Calculated properties

Q: What does r2SCAN with semicore states give for a Ga atom (bonded to 5 O at 1.85 to 2.15 Å) in InGaZnO$_{4}$ (amorphous, low density, 5.24 g/cm³) (pristine, quenched model 2) (remark: such values missed their lab check; a learned potential made the glass)?
A: The gallium-71 quadrupolar coupling C_Q is -18.7 MHz.